Relaxed structures from a DFT study of a Si vacancy near the interface of Al2O3 on Si(001)

They can include metastable forms and reference structures, such as a clean host or a free molecule. Learned potentials proposed many of the starting structures, and made any amorphous part.

A periodic cell (Al54H4O93Si103, charge -1, net moment 1 μB), relaxed in r2SCAN:
254
Lattice="10.8885 0 0 0 10.8885 0 0.0498 0.3116 31.9149" pbc="T T T"
O 9.75 1.662 0.027
O 4.041 6.999 0.113
O 1.384 4.081 0.164
Si 5.139 5.854 0.546
Si 5.973 10.352 0.478
Si 8.344 2.514 0.628
Si 7.76 8.74 0.626
Si 3.024 8.142 0.712
Si 10.769 0.513 0.838
Si 0.168 5.055 0.761
Si 2.495 3.055 0.884
Si 6.801 1.252 1.821
Si 1.35 6.864 1.833
Si 6.846 6.931 1.825
Si 9.511 9.698 1.874
Si 4.12 4.292 1.98
Si 4.288 9.608 1.975
Si 1.309 1.674 2.345
Si 9.537 3.812 2.265
Si 2.853 0.138 3.209
Si 5.519 2.804 3.154
Si 8.202 5.534 3.196
Si 0.034 8.294 3.163
Si 8.222 0.17 3.317
Si 2.723 5.605 3.328
Si 5.58 8.254 3.358
Si 9.605 1.888 4.206
Si 1.369 4.056 4.455
Si 1.407 9.701 4.513
Si 4.177 1.497 4.598
Si 6.794 4.243 4.562
Si 9.579 6.922 4.551
Si 4.095 6.98 4.642
Si 6.923 9.646 4.678
Si 0.049 0.363 5.694
Si 2.801 2.897 5.91
Si 8.227 2.92 5.864
Si 0.092 5.521 5.851
Si 5.464 5.607 5.947
Si 2.733 8.361 5.949
Si 5.529 0.144 5.969
Si 8.288 8.295 5.982
Si 1.416 1.532 7.24
Si 9.648 9.807 7.177
Si 6.903 1.539 7.28
Si 4.137 4.242 7.299
Si 9.58 4.255 7.264
Si 1.399 6.942 7.262
Si 6.868 6.95 7.304
Si 4.124 9.689 7.309
Si 2.753 0.166 8.64
Si 8.269 0.173 8.629
Si 0.049 2.88 8.626
Si 5.522 2.904 8.636
Si 2.782 5.609 8.646
Si 0.075 8.395 8.577
Si 8.239 5.605 8.657
Si 5.499 8.322 8.657
Si 4.138 1.536 9.968
Si 9.597 1.526 10.042
Si 1.41 4.249 9.988
Si 6.88 4.246 10.023
Si 4.151 6.952 10.032
Si 9.59 7.043 9.96
Si 1.412 9.69 10.029
Si 6.892 9.696 9.987
Si 5.536 0.203 11.314
Si 2.767 2.87 11.34
Si 0.056 5.659 11.307
Si 0.052 0.153 11.429
Si 8.203 2.876 11.404
Si 5.558 5.622 11.403
Si 2.777 8.315 11.378
Si 8.233 8.344 11.389
Si 4.204 9.709 12.636
Si 4.181 4.193 12.665
Si 9.561 4.325 12.666
Si 1.397 6.953 12.745
Si 1.428 1.536 12.768
Si 6.846 1.504 12.8
Si 6.926 6.984 12.815
Si 9.542 9.699 12.817
Si 10.865 2.967 14.02
Si 2.838 5.539 13.981
Si 2.877 11.011 14.034
Si 5.469 2.878 14.147
Si 10.897 8.293 14.142
Si 5.548 8.439 14.071
Si 8.166 0.165 14.245
Si 8.291 5.59 14.203
Si 4.17 6.988 15.24
Si 1.46 4.208 15.346
Si 1.461 9.688 15.347
Si 4.117 1.489 15.548
Si 9.516 1.679 15.494
Si 6.849 4.21 15.525
Si 9.616 6.959 15.669
Si 6.785 9.698 15.699
Si 0.48 0.622 16.388
Si 2.172 2.302 16.56
Si 5.705 5.919 16.634
Si 2.693 8.149 16.606
Si 0.535 5.817 16.747
Si 7.973 2.737 17.04
Si 7.989 8.115 17.02
Si 5.605 0.443 17.088
O 1.592 7.028 17.151
O 6.863 6.925 17.286
O 6.981 1.392 17.514
H 0.171 0.339 17.822
H 4.913 5.378 17.758
O 3.603 8.721 17.803
O 2.186 2.368 18.23
O 0.448 5.054 18.201
O 8.528 8.758 18.4
O 8.308 3.345 18.481
O 5.203 0.386 18.735
Al 1.055 3.633 19.248
Al 1.613 0.858 19.277
O 1.493 10.033 19.299
Al 7.031 0.887 19.411
Al 3.743 8.262 19.459
O 8.792 0.606 19.615
O 2.493 4.668 19.623
O 5.443 7.608 19.623
O 0.349 2.055 19.699
O 5.406 4.699 19.843
Al 1.16 6.052 19.757
O 7.926 5.603 19.881
Al 8.655 9.629 19.942
O 2.255 7.474 20.01
Al 6.262 6.144 20.063
O 10.695 7.212 20.109
Al 7.659 3.766 20.156
O 6.596 2.296 20.327
O 6.917 10.159 20.319
Al 4.441 0.213 20.422
Al 0.865 8.782 20.375
O 2.893 1.056 20.511
Al 9.842 1.59 20.646
Al 3.9 4.425 20.6
O 0.253 4.688 20.572
Al 9.133 6.618 20.726
O 4.29 9.404 20.701
O 10.174 9.623 20.829
Al 6.032 8.716 20.981
O 8.087 8.097 21.106
O 9.082 3.121 21.184
O 4.136 3.026 21.647
O 6.119 6.6 21.815
O 5.245 0.724 21.929
O 3.415 5.49 22.035
O 10.62 0.922 22.065
Al 2.794 1.915 22.063
Al 5.858 2.495 22.082
O 6.94 4.047 22.081
O 1.383 9.197 22.142
Al 10.457 4.421 22.16
O 9.093 5.676 22.257
O 1.518 3.139 22.376
Al 10.643 10.023 22.542
Al 4.666 6.457 22.782
O 6.222 9.13 22.751
O 7.375 1.663 22.93
Al 8.211 8.431 22.913
Al 6.678 10.924 22.927
Al 8.335 3.112 22.998
Al 2.178 4.649 23.01
O 0.724 5.608 23.081
Al 7.233 5.563 23.131
O 10.001 8.287 23.209
O 3.982 7.949 23.289
O 8.363 10.207 23.267
O 2.167 0.914 23.351
Al 2.427 8.756 23.448
Al 0.424 1.79 23.545
O 10.079 3.16 23.47
O 5.289 2.724 23.985
O 5.493 5.554 24.017
Al 10.904 6.979 23.995
O 7.662 7.137 23.989
O 7.968 4.338 24.344
Al 4.984 9.174 24.295
O 10.756 10.81 24.267
O 2.978 4.133 24.471
O 5.751 10.82 24.519
O 1.46 7.843 24.629
Al 4.747 4.193 24.737
O 3.218 9.782 24.709
Al 9.136 10.485 24.862
Al 2.158 0.435 25.111
Al 5.087 1.414 25.111
O 1.042 2.045 25.326
O 10.271 6.136 25.412
Al 8.89 5.034 25.641
O 3.456 1.567 25.715
Al 7.406 7.663 25.686
O 5.708 8.264 25.657
O 8.545 9.048 25.716
Al 2.314 3.144 25.898
O 8.565 0.626 26.192
Al 1.968 8.415 26.272
O 4.491 4.331 26.512
O 7.753 6.085 26.489
O 1.449 10.208 26.475
O 5.885 2.015 26.581
O 1.834 4.894 26.637
O 3.452 7.416 26.78
O 9.884 4.205 26.877
Al 0.267 5.732 27.004
Al 3.396 5.685 27.103
Al 7.364 1.367 27.2
O 0.769 7.517 27.269
Al 5.181 8.084 27.424
Al 8.224 9.737 27.386
Al 4.724 2.84 27.705
O 7.256 8.262 27.689
O 2.741 2.874 27.754
Al 0.418 10.844 27.802
O 9.929 9.712 27.971
Al 9.678 2.952 28.067
O 7.963 2.621 28.23
Al 7.624 6.568 28.224
O 7.041 10.866 28.208
O 5.651 6.522 28.275
O 4.667 9.415 28.347
O 10.625 1.496 28.397
Al 10.61 8.14 28.579
O 9.413 6.894 28.691
O 4.425 1.331 28.783
O 0.503 5.256 28.786
Al 1.898 4.2 28.893
O 3.322 5.269 28.878
Al 2.698 1.536 28.993
O 5.597 3.749 28.98
O 1.8 10.925 28.989
Al 5.439 10.726 29.114
O 7.956 5.182 29.318
Al 5.01 5.378 29.442
Al 7.271 3.607 29.589
O 9.92 3.491 29.735
Al 9.791 5.37 29.763
O 1.661 2.712 29.908
O 0.469 8.658 29.989
Al 10.88 2.089 30.289
Al 1.4 9.968 30.471
O 5.697 10.863 30.819
O 5.583 5.517 31.037
H 8.215 8.674 31.149
O 0.542 0.516 31.183
O 7.57 3.164 31.207
O 10.144 5.742 31.432
O 2.678 9.495 31.463
H 3.25 2.586 31.736

A periodic cell (Al54H4O93Si103), relaxed in r2SCAN:
254
Lattice="10.8885 0 0 0 10.8885 0 0.0498 0.3116 31.9149" pbc="T T T"
O 1.554 4.155 0.034
O 3.954 7.11 0.056
O 9.602 1.918 0.417
Si 5.075 5.985 0.516
Si 5.953 10.412 0.499
Si 7.724 8.795 0.638
Si 8.119 2.639 0.681
Si 2.707 3.12 0.653
Si 2.94 8.225 0.723
Si 10.593 0.62 0.794
Si 0.297 4.933 0.809
Si 1.313 6.885 1.828
Si 6.795 6.981 1.814
Si 6.698 1.323 1.943
Si 1.508 1.575 1.935
Si 9.476 9.742 1.879
Si 4.124 4.373 1.98
Si 4.26 9.641 1.993
Si 8.171 5.355 2.88
Si 0.135 3.224 2.95
Si 2.823 0.139 3.234
Si 5.436 2.866 3.228
Si 10.865 8.292 3.154
Si 8.217 0.215 3.343
Si 2.745 5.707 3.32
Si 5.575 8.309 3.356
Si 9.638 1.763 4.422
Si 9.469 6.832 4.401
Si 6.842 4.271 4.503
Si 1.371 9.678 4.517
Si 4.101 1.528 4.622
Si 1.411 4.291 4.61
Si 4.129 7.026 4.66
Si 6.898 9.693 4.691
Si 0.042 0.265 5.807
Si 8.218 2.951 5.889
Si 5.487 5.603 5.926
Si 10.889 5.641 5.9
Si 8.247 8.249 5.919
Si 5.49 0.183 5.982
Si 2.743 2.897 5.96
Si 2.731 8.378 5.956
Si 9.603 9.725 7.2
Si 1.38 1.525 7.296
Si 6.881 1.564 7.288
Si 4.127 4.258 7.29
Si 9.56 4.281 7.296
Si 1.377 6.993 7.288
Si 6.845 6.955 7.306
Si 4.104 9.712 7.325
Si 8.238 0.16 8.62
Si 5.496 2.919 8.647
Si 2.761 5.62 8.64
Si 0.05 8.395 8.628
Si 2.742 0.176 8.675
Si 0.018 2.892 8.655
Si 8.212 5.623 8.678
Si 5.479 8.331 8.661
Si 4.128 1.546 9.99
Si 9.565 1.518 10.045
Si 1.398 4.256 9.999
Si 6.853 4.258 10.036
Si 4.127 6.96 10.035
Si 9.572 7.036 9.994
Si 6.87 9.699 9.999
Si 1.391 9.703 10.056
Si 5.521 0.206 11.33
Si 0.042 5.655 11.328
Si 0.029 0.163 11.445
Si 2.751 2.877 11.354
Si 8.176 2.874 11.408
Si 5.533 5.633 11.414
Si 2.757 8.318 11.391
Si 8.213 8.35 11.405
Si 4.186 9.711 12.646
Si 4.163 4.199 12.676
Si 9.542 4.318 12.674
Si 1.41 1.542 12.78
Si 6.829 1.506 12.814
Si 1.381 6.956 12.759
Si 6.906 6.989 12.826
Si 9.524 9.702 12.831
Si 10.849 2.967 14.03
Si 2.822 5.543 13.992
Si 2.858 11.011 14.045
Si 5.53 8.442 14.082
Si 5.451 2.881 14.154
Si 8.274 5.591 14.208
Si 10.879 8.294 14.154
Si 8.152 0.168 14.257
Si 4.154 6.992 15.25
Si 1.445 4.208 15.352
Si 1.444 9.687 15.36
Si 9.504 1.679 15.502
Si 6.832 4.212 15.529
Si 4.106 1.488 15.555
Si 9.601 6.955 15.679
Si 6.775 9.695 15.706
Si 0.465 0.622 16.4
Si 2.159 2.3 16.56
Si 5.691 5.922 16.64
Si 2.677 8.148 16.618
Si 0.522 5.813 16.758
Si 7.962 2.741 17.038
Si 7.978 8.113 17.031
Si 5.602 0.439 17.088
O 1.577 7.025 17.166
O 6.851 6.922 17.295
O 6.977 1.391 17.511
H 0.161 0.348 17.837
H 4.894 5.381 17.76
O 3.597 8.722 17.807
O 2.172 2.365 18.23
O 0.439 5.043 18.209
O 8.518 8.758 18.411
O 8.296 3.349 18.477
O 5.211 0.373 18.734
Al 1.62 0.85 19.28
Al 1.065 3.624 19.254
O 1.497 10.027 19.3
Al 7.037 0.888 19.405
Al 3.744 8.265 19.463
O 8.799 0.609 19.615
O 2.507 4.667 19.605
O 5.447 7.614 19.618
O 0.366 2.046 19.736
Al 1.169 6.05 19.748
O 5.43 4.695 19.835
O 7.933 5.612 19.869
Al 8.661 9.638 19.949
Al 6.271 6.152 20.045
O 2.261 7.47 20.013
Al 7.645 3.773 20.146
O 10.698 7.21 20.102
O 6.596 2.29 20.326
O 6.92 10.171 20.335
Al 4.46 0.204 20.42
Al 0.869 8.775 20.375
O 2.915 1.049 20.495
Al 3.914 4.423 20.58
O 0.284 4.684 20.584
Al 9.84 1.59 20.659
Al 9.127 6.639 20.71
O 4.297 9.398 20.713
O 10.183 9.629 20.837
Al 6.041 8.715 20.983
O 8.088 8.11 21.106
O 9.078 3.13 21.173
O 4.152 3.028 21.626
O 6.127 6.601 21.804
O 5.239 0.723 21.942
Al 2.836 1.899 22.049
O 3.421 5.482 22.024
O 10.581 0.924 22.109
Al 5.864 2.491 22.073
O 6.941 4.047 22.076
Al 10.433 4.46 22.147
O 1.389 9.171 22.142
O 9.082 5.698 22.244
O 1.553 3.12 22.391
Al 10.663 10.011 22.554
Al 4.672 6.45 22.766
O 6.235 9.124 22.757
O 7.377 1.664 22.932
Al 8.211 8.429 22.917
Al 6.69 10.921 22.934
Al 8.339 3.114 22.984
Al 2.179 4.652 22.999
O 0.725 5.613 23.073
Al 7.233 5.566 23.117
O 10.001 8.276 23.207
O 2.161 0.896 23.309
O 3.994 7.933 23.297
O 8.375 10.202 23.294
O 10.089 3.2 23.449
Al 2.436 8.733 23.446
Al 0.466 1.861 23.486
O 5.267 2.72 23.969
O 5.497 5.553 24.007
Al 10.913 6.98 23.992
O 7.665 7.132 24
O 7.968 4.342 24.334
Al 4.989 9.165 24.297
O 10.824 10.718 24.301
O 2.965 4.163 24.49
O 5.757 10.81 24.523
O 1.472 7.824 24.642
Al 4.747 4.195 24.722
O 3.218 9.777 24.687
Al 9.182 10.444 24.872
Al 2.105 0.394 25.053
Al 5.052 1.397 25.077
O 1.02 2.043 25.283
O 10.287 6.142 25.414
Al 8.89 5.055 25.615
O 3.418 1.535 25.663
Al 7.415 7.657 25.695
O 5.72 8.271 25.679
O 8.578 9.019 25.745
Al 2.317 3.098 25.864
O 8.587 0.593 26.195
Al 1.964 8.385 26.286
O 5.862 1.989 26.549
O 4.516 4.335 26.5
O 7.777 6.09 26.511
O 1.482 10.179 26.494
O 1.828 4.854 26.717
O 3.456 7.408 26.785
O 9.874 4.222 26.855
Al 0.248 5.719 27.019
Al 3.42 5.677 27.086
Al 7.342 1.329 27.151
O 0.76 7.496 27.308
Al 5.201 8.079 27.445
Al 8.241 9.721 27.4
O 2.784 2.834 27.707
Al 4.738 2.839 27.679
O 7.273 8.254 27.723
Al 0.419 10.828 27.752
Al 9.63 2.952 27.992
O 9.945 9.705 28.012
O 10.664 1.532 28.235
O 7.93 2.603 28.171
O 7.049 10.855 28.207
O 5.67 6.507 28.278
Al 7.639 6.554 28.254
O 4.681 9.384 28.406
Al 10.607 8.118 28.628
O 4.454 1.306 28.759
Al 1.911 4.203 28.787
O 0.463 5.205 28.815
O 9.406 6.881 28.802
Al 2.739 1.506 28.946
O 3.328 5.268 28.857
O 5.581 3.744 28.975
O 1.725 10.96 29.042
Al 5.463 10.715 29.128
O 7.966 5.134 29.335
Al 5.001 5.376 29.439
Al 7.253 3.565 29.547
O 9.874 3.389 29.712
O 1.71 2.706 29.845
Al 9.788 5.303 29.833
Al 0.077 2.056 30.024
O 0.454 8.624 30.055
Al 1.239 10.028 30.517
O 5.685 10.916 30.84
O 5.529 5.588 31.04
O 0.178 0.589 31.072
O 7.452 3.099 31.18
H 8.181 8.769 31.152
H 3.589 2.873 31.462
O 10.121 5.471 31.568
O 2.475 9.69 31.619

A periodic cell (Al54H4O93Si103), relaxed in r2SCAN:
254
Lattice="10.8885 0 0 0 10.8885 0 0.0498 0.3116 31.9149" pbc="T T T"
O 9.718 1.694 0.039
O 4.05 7.022 0.124
O 1.368 4.09 0.165
Si 5.174 5.893 0.514
Si 5.955 10.361 0.469
Si 8.301 2.531 0.612
Si 7.772 8.774 0.613
Si 0.157 5.08 0.745
Si 3.017 8.152 0.71
Si 10.748 0.637 0.912
Si 2.509 3.103 0.875
Si 6.786 1.249 1.817
Si 1.352 6.86 1.825
Si 6.847 6.968 1.814
Si 4.177 4.303 1.928
Si 9.535 9.717 1.87
Si 4.252 9.644 1.973
Si 9.489 3.836 2.221
Si 1.349 1.896 2.494
Si 5.516 2.79 3.15
Si 8.17 5.538 3.192
Si 0.037 8.285 3.157
Si 8.183 0.127 3.307
Si 2.829 0.182 3.26
Si 2.749 5.575 3.276
Si 5.542 8.254 3.348
Si 9.509 1.807 4.279
Si 1.482 3.914 4.371
Si 9.588 6.883 4.528
Si 1.395 9.686 4.521
Si 4.227 1.461 4.626
Si 6.782 4.227 4.562
Si 4.086 6.947 4.637
Si 6.922 9.588 4.681
Si 0.025 0.314 5.724
Si 0.072 5.391 5.764
Si 2.841 2.823 5.94
Si 8.179 2.894 5.897
Si 5.457 5.581 5.949
Si 2.72 8.322 5.938
Si 5.547 0.083 5.986
Si 8.297 8.238 5.98
Si 1.407 1.487 7.25
Si 1.395 6.849 7.202
Si 9.635 9.751 7.19
Si 6.888 1.488 7.306
Si 4.141 4.217 7.311
Si 9.577 4.203 7.261
Si 6.865 6.913 7.307
Si 4.115 9.64 7.31
Si 0.07 8.312 8.548
Si 2.747 0.117 8.642
Si 8.268 0.129 8.643
Si 0.046 2.839 8.632
Si 5.508 2.861 8.647
Si 2.773 5.571 8.644
Si 8.238 5.566 8.653
Si 5.496 8.283 8.661
Si 4.124 1.493 9.975
Si 9.596 1.484 10.047
Si 1.403 4.213 9.991
Si 6.878 4.205 10.021
Si 4.145 6.913 10.031
Si 9.584 6.999 9.961
Si 1.407 9.624 10.01
Si 6.883 9.658 9.995
Si 5.529 0.167 11.319
Si 2.759 2.834 11.342
Si 0.051 5.622 11.311
Si 8.2 2.837 11.406
Si 5.555 5.584 11.401
Si 2.775 8.274 11.38
Si 8.229 8.307 11.39
Si 0.052 10.988 11.418
Si 4.196 9.673 12.638
Si 4.175 4.158 12.664
Si 9.555 4.29 12.668
Si 1.392 6.919 12.748
Si 1.422 1.492 12.762
Si 6.84 1.47 12.803
Si 6.92 6.95 12.814
Si 9.537 9.663 12.816
Si 10.861 2.928 14.015
Si 2.835 5.506 13.982
Si 2.872 10.978 14.036
Si 5.462 2.847 14.146
Si 10.891 8.261 14.143
Si 5.545 8.408 14.072
Si 8.287 5.561 14.203
Si 8.163 11.023 14.247
Si 4.165 6.961 15.239
Si 1.452 4.176 15.344
Si 1.45 9.661 15.348
Si 4.11 1.461 15.548
Si 9.511 1.652 15.495
Si 6.84 4.185 15.519
Si 9.609 6.932 15.672
Si 6.78 9.673 15.701
Si 0.469 0.593 16.397
Si 2.165 2.273 16.562
Si 5.701 5.895 16.634
Si 2.687 8.125 16.603
Si 0.529 5.791 16.749
Si 7.967 2.723 17.036
Si 7.985 8.095 17.025
Si 5.603 0.425 17.092
O 1.589 7.001 17.145
O 6.861 6.899 17.281
O 6.979 1.376 17.509
H 0.155 0.308 17.828
H 4.91 5.348 17.754
O 3.601 8.707 17.79
O 2.191 2.351 18.228
O 0.441 5.034 18.204
O 8.522 8.748 18.4
O 8.296 3.346 18.469
O 5.2 0.377 18.733
Al 1.623 0.853 19.291
Al 1.068 3.626 19.252
O 1.509 10.029 19.295
Al 7.033 0.888 19.414
Al 3.748 8.266 19.453
O 8.795 0.611 19.612
O 2.508 4.668 19.604
O 5.452 7.62 19.6
O 0.355 2.051 19.699
O 5.421 4.704 19.84
Al 1.171 6.05 19.755
O 7.931 5.615 19.871
Al 8.659 9.634 19.94
Al 6.267 6.158 20.047
O 2.263 7.473 20.005
Al 7.652 3.777 20.148
O 10.702 7.209 20.103
O 6.597 2.3 20.325
O 6.918 10.165 20.32
Al 4.448 0.208 20.426
Al 0.873 8.781 20.373
O 2.902 1.055 20.518
Al 9.842 1.599 20.645
Al 3.909 4.432 20.592
O 0.286 4.683 20.585
Al 9.132 6.635 20.717
O 4.295 9.399 20.705
O 10.183 9.629 20.822
Al 6.039 8.711 20.983
O 8.093 8.111 21.103
O 9.08 3.133 21.173
O 4.145 3.036 21.639
O 6.114 6.63 21.797
O 5.244 0.733 21.932
O 3.416 5.498 22.028
O 10.62 0.932 22.067
Al 2.821 1.912 22.071
Al 5.862 2.507 22.077
O 6.943 4.062 22.079
O 1.388 9.198 22.14
Al 10.448 4.446 22.158
O 9.091 5.693 22.247
O 1.542 3.132 22.4
Al 10.653 10.032 22.538
Al 4.663 6.476 22.769
O 6.231 9.141 22.753
O 7.372 1.678 22.933
Al 8.216 8.449 22.911
Al 6.682 10.935 22.927
Al 8.337 3.126 22.994
Al 2.178 4.661 23.007
O 0.722 5.62 23.085
Al 7.238 5.579 23.125
O 10.005 8.3 23.206
O 2.178 0.906 23.349
O 3.981 7.966 23.29
O 8.372 10.225 23.267
Al 0.443 1.818 23.524
O 10.084 3.178 23.458
Al 2.425 8.767 23.456
O 5.281 2.745 23.977
O 5.498 5.575 24.002
Al 10.909 6.997 23.996
O 7.669 7.15 23.983
O 7.978 4.357 24.344
Al 4.985 9.186 24.294
O 10.78 10.808 24.271
O 2.974 4.179 24.489
O 5.745 10.833 24.516
O 1.456 7.86 24.642
Al 4.752 4.219 24.728
O 3.207 9.779 24.738
Al 9.155 10.496 24.859
Al 2.146 0.445 25.109
Al 5.085 1.431 25.099
O 1.041 2.065 25.315
O 10.283 6.16 25.423
Al 8.899 5.053 25.643
O 3.454 1.582 25.698
Al 7.415 7.682 25.674
O 5.718 8.282 25.651
O 8.557 9.061 25.712
Al 2.323 3.148 25.882
O 8.569 0.634 26.194
Al 1.98 8.458 26.273
O 4.512 4.364 26.505
O 7.77 6.115 26.491
O 1.458 10.25 26.507
O 5.889 2.036 26.57
O 1.835 4.905 26.7
O 3.459 7.446 26.77
O 9.888 4.233 26.893
Al 0.266 5.786 27.017
Al 3.422 5.72 27.087
Al 7.368 1.391 27.192
O 0.78 7.568 27.3
Al 5.192 8.117 27.414
Al 8.226 9.77 27.371
O 2.767 2.886 27.726
Al 4.735 2.868 27.689
O 7.256 8.299 27.689
Al 0.418 10.88 27.823
O 9.926 9.755 27.965
Al 9.677 2.985 28.085
O 7.966 2.644 28.23
Al 7.63 6.607 28.22
O 7.042 10.896 28.208
O 5.661 6.552 28.26
O 4.663 9.442 28.341
O 10.628 1.532 28.438
Al 10.607 8.197 28.603
O 9.411 6.948 28.715
O 4.438 1.363 28.788
Al 1.902 4.252 28.796
O 0.492 5.304 28.798
O 3.334 5.307 28.862
Al 2.714 1.582 28.987
O 5.599 3.777 28.971
O 1.787 10.988 29.038
Al 5.441 10.752 29.1
O 7.963 5.211 29.309
Al 5.017 5.409 29.416
Al 7.27 3.638 29.573
O 9.917 3.529 29.758
Al 9.788 5.412 29.756
O 1.685 2.789 29.876
O 0.395 8.783 30.034
Al 10.925 2.156 30.291
Al 1.386 10.049 30.52
O 5.681 10.868 30.817
O 5.608 5.568 31.006
H 8.214 8.697 31.139
O 7.527 3.186 31.201
O 0.652 0.649 31.318
O 10.131 5.785 31.434
O 2.667 9.498 31.466
H 3.153 2.485 31.789
